Y2HfAs3 (P-3m1) / r²SCAN / ρ × λ (worst axis): 44.7 ×10⁻¹⁶ Ω m²
CaY2Ga2 (P4/mbm) / r²SCAN / ρ × λ (worst axis): 53.9 ×10⁻¹⁶ Ω m² / spin polarisation of the current: 13 %
Cu2NiSbS4 (I-42m) / r²SCAN / ρ × λ (worst axis): 83.2 ×10⁻¹⁶ Ω m²
Y5Cu3 (P4/mmm) / r²SCAN / ρ × λ (worst axis): 36.7 ×10⁻¹⁶ Ω m²